DFT results

Calculations on the band of the C-H stretch of CH bonded to two C and Ru (5 modes per cell) at the reacting site before the step O-Ru(C5H5)* + H2O → O-Ru(OH)* + CpH (earlier: RuCp2 binds at O-H and loses Cp as CpH) on alpha-cristobalite SiO2 (101) surface carrying 4.9 × 10¹⁴ single silanols/cm² (1.6 nm² cell) with r²SCAN+rVV10 (remark: such values missed their lab check in r2SCAN+rVV10) yield a harmonic wavenumber (intensity-weighted mean) of 3210 cm-1, an anharmonic wavenumber (Morse estimate) of 3084 cm-1 and a harmonic wavenumber with D in place of H of 2379 cm-1.